First-principles data

Within DFT (LDA), Ca6RuO8 [I4/mmm, no. 139] (remark: doubtful: the average over energy may be far from the value at the Fermi level itself, and can even change the other way) is found to have a D(E) averaged from about 0.4 eV below to about 0.4 eV above E_F of 0.279 states/eV per atom and a DOS spin polarization near E_F of -84.37 %. Hf6C5 [R-3m, no. 166] was studied in r²SCAN+SOC, where its D(E) averaged from about 0.4 eV below to about 0.4 eV above E_F equals 0.402 states/eV per atom. Within DFT-PBEsol, the point defect Mo_Al in A15 V3Al (doped with 12.5% molybdenum) is found to have a D(E) averaged from about 0.4 eV below to about 0.4 eV above E_F of 1.340 states/eV per atom, a cell spin magnetic moment of 0.000 μ_B and a maximum local spin moment of 0.000 μ_B. Within DFT (r2SCAN), Pd4SiP [I41/amd, no. 141] is found to have a D(E) averaged from about 0.4 eV below to about 0.4 eV above E_F of 0.547 states/eV per atom. Within HISS, Pt5InBi [P4/mmm, no. 123] is found to have a D(E) averaged from about 0.4 eV below to about 0.4 eV above E_F of 0.235 states/eV per atom. A neutral Bi vacancy (6-fold site) in Rh3Bi2S2 [R-3m] (28-atom cell) was studied in WC, where its D(E) averaged from about 0.4 eV below to about 0.4 eV above E_F equals 0.578 states/eV per atom. The point defect Se_C in V4AlC2 [Cmcm, no. 63] (1 out of 12) was studied in DFT-PBEsol, where its D(E) averaged from about 0.4 eV below to about 0.4 eV above E_F equals 0.686 states/eV per atom. ZrTa2 [P63/mmc, no. 194] was studied in r²SCAN+D3(BJ), where its D(E) averaged from about 0.4 eV below to about 0.4 eV above E_F equals 1.390 states/eV per atom. YNi3AuB [P-31m] was studied in optB88-vdW, where its D(E) averaged from about 0.4 eV below to about 0.4 eV above E_F equals 0.462 states/eV per atom. Within hybrid DFT (HSE06), the point defect Pt_Ru^0 in RuPt4Pd [P4/mmm, no. 123] (supercell size: 54 atoms) is found to have a D(E) averaged from about 0.4 eV below to about 0.4 eV above E_F of 0.945 states/eV per atom. Within r²SCAN+SOC, Zr5GaSn3 [P63/mcm, no. 193] is found to have a D(E) averaged from about 0.4 eV below to about 0.4 eV above E_F of 0.599 states/eV per atom. Within rev-vdW-DF2, LaRh3 [C2/m, no. 12] is found to have a D(E) averaged from about 0.4 eV below to about 0.4 eV above E_F of 1.011 states/eV per atom.